{"formula": "an isolated pair of neutral Rh and W atoms", "case": "lowest electronic state found, classical scattering by the repulsive part of the potential, W striking Rh at rest, by laboratory energy", "xc": "scalar-relativistic r2SCAN", "remark": "not checked against measurements", "nuclear stopping cross-section S_n(E) at E = 279 eV [eV Å²]": 609, "nuclear stopping cross-section S_n(E) at E = 836 eV [eV Å²]": 1250, "nuclear stopping cross-section S_n(E) at E = 2786 eV [eV Å²]": 2500, "nuclear stopping cross-section S_n(E) at E = 8359 eV [eV Å²]": 4250}
{"formula": "gaseous CuCl(py)", "case": "py: pyridine", "xc": "PBE0-D3(BJ)", "dipole moment [D]": 10.24, "ε_HOMO [eV]": -6.51, "theoretical H-L gap [eV]": 4.24, "ZPE [kJ mol⁻¹]": 243.1, "S° at T = 298 K [J/(mol K)]": 368, "harmonic ν̃ of the most intense IR band [1/cm]": 716}